According to PBEsol, tetragonal scandium orthotantalate (ScTaO₄) (#119) (+3% uniaxial strain along [100], other dimensions held) has an effective mass of electrons of 0.48 m_0.

According to PW91, ZrTaC2 (P4/mmm) has a density of states within about 0.4 eV of the Fermi energy of 0.280 states/eV per atom and a total energy with respect to the R3̄m-ordered phase of 40.17 meV atom⁻¹.

At the PBE level, hexagonal Co₂MoVAs₄ (#187) shows a density of states within about 0.2 eV of the Fermi energy of 0.510 states/eV per atom.

At the r²SCAN level, rhombohedral ordered BaS₀.₅Te₀.₅ (#166) (-1.5% biaxial strain in the (0001) plane) shows a (0001) out-of-plane strain of 1.387 %.